Computed values

- the reaction CH3CHCH* → CH3CCH* + H* on Mo/Si-terminated tetragonal MoSi2(110): RPBE//rev-vdW-DF2 (remark: not checked against measurements) ΔE_rxn (species adsorbed separately) -0.24 eV
- Ru(0001) (clean surface), reaction HfCl4 → HfCl3* + Cl* at a full inhibitor layer of pivalic acid (bound by tBuCOOH → C5H9O2* + ½ H2; 3.8 per nm²), less one molecule per cell,, 1.57 nm² cell: optB88-vdW//r2SCAN+rVV10 (remark: not checked against measurements; the inhibitors move aside, over an unknown barrier) reaction energy to the adsorbed products, relative to the separated reactants -2.09 eV
- amorphous SiO2 with 1.4 free OH per nm², etch step (*O)3SiF + HF(g) + HF(g) → (*O)2SiF2 + *OH + HF(g) (HF breaking the Si-O back bond, with a second HF as the proton's relay), at the Si that starts bonded to F at 1.58, O at 1.62, O at 1.64 and O at 1.66 Å, whose 1.66 Å bond breaks, 1.45 nm² cell: HSE06-D3(BJ)//r2SCAN+rVV10 (remark: not checked against measurements; one patch of a glass that a learned potential made; one site of one small amorphous model; the surface is metastable, as it has a lower form) ΔE_rxn with reactants and products at infinite separation -1.88 eV, reaction energy ΔE at the most favourable site found (isolated reactants to isolated products) -1.93 eV, energy change on forming the adsorbed products from the separated reactants -2.15 eV, E_des of the gaseous product 0.27 eV
- clean Si(001)-(2×1) apart from the reaction site, reaction Ga(CH3)2* → GaCH3* + CH3* (decomposition of an adsorbed fragment; the group's CH3 moves to a surface Si atom that is three or more bonds from its site, and its Ga atom bonds to a surface Si atom that is two bonds from its site) at the two atoms of one dimer (Si-Ga(CH3)2 and Si-CH3), 2.36 nm² cell: HSE06-D3(BJ)//r2SCAN+rVV10 (remark: not checked against measurements) reaction energy to the product, at the best site found -1.45 eV
- reaction SiI* → I* + Si* on Ni/Si-terminated NiSi(010) (axes b < a < c): rev-vdW-DF2 (remark: not checked against measurements) ΔE_rxn (species adsorbed separately) -0.17 eV
- PF2O* → PF2* + O* on Ir(111): r2SCAN+rVV10//rev-vdW-DF2 (remark: not checked against measurements) ΔE_rxn (species adsorbed separately) 0.48 eV
- Mo(110) (clean surface), reaction Mo(NtBu)2(NMe2)2 → Mo(NtBu)2(NMe2)* + NMe2* (Mo(NtBu)2(NMe2)2 = bis(tert-butylimido)bis(dimethylamido)molybdenum) at a full inhibitor layer of trimethoxy(propyl)silane (bound by Si(nPr)(OMe)3 → SiC5H13O2* + CH2O* + ½ H2; 2.0 per nm²), less one molecule per cell,, 1.54 nm² cell: rev-vdW-DF2//r2SCAN+rVV10 (remark: not checked against measurements; the inhibitors move aside, over an unknown barrier) reaction energy to the adsorbed products, relative to the separated reactants -1.41 eV
- (001)-(2×1) surface of Si0.5Ge0.5 strained to silicon (−2.0%), hydrogen-terminated away from the reaction site, reaction Ge2H6(g) → GeH3* + GeH3* (dissociative adsorption) at the two atoms of one dimer (bare Ge and bare Ge), 2.36 nm² cell: HSE06-D3(BJ)//r2SCAN+rVV10 (remark: not checked against measurements; one random arrangement of the alloy; other bonds change too; the product isn't quite the equation's) reaction energy relative to the separated reactants -0.95 eV
- a-Si4O5N2, reaction Si-O + H2O → Si-OH + H-O of one molecule with one Si-O bond, at one 1.64 Å bond picked for a low transition state, with the attacked Si bonded to 3 O and 1 N, and the leaving O to 2 Si at an angle of 94° to the bond: r2SCAN+rVV10 (remark: this method missed its lab check on reaction energies; a learned potential made the glass) energy change on reaction, starting from the free gas and the gas-free glass (negative when favoured) -0.86 eV
- decomposition SiICH3* → SiCH3* + I* over Si-terminated PtSi(011), indexed with b < a < c: RPBE//rev-vdW-DF2 (remark: not checked against measurements) ΔE_rxn (species adsorbed separately) -0.40 eV
- amorphous SiCN:H with a hydrogen content of 39 at.% (simulation cell Si36N22C28H54), reaction Si-N + HBr → Si-Br + H-N of one molecule with one Si-N bond, at one 1.76 Å bond picked for a low transition state, with the attacked Si bonded to 1 H, 1 N and 2 C, and the leaving N to 3 Si at angles of 112° and 128° to the bond: r2SCAN on r2SCAN+rVV10 geometries (remark: the same calculation in r2SCAN+rVV10 missed its lab check on reaction energies; the glass is a bond-switching model) energy change on reaction, starting from the free gas and the gas-free glass (negative when favoured) 0.27 eV
- breakdown of CHCHC already adsorbed on Co/Si-terminated CoSi(100) into CHC* and CH*: RPBE//rev-vdW-DF2 (remark: not checked against measurements) ΔE_rxn (species adsorbed separately) 0.78 eV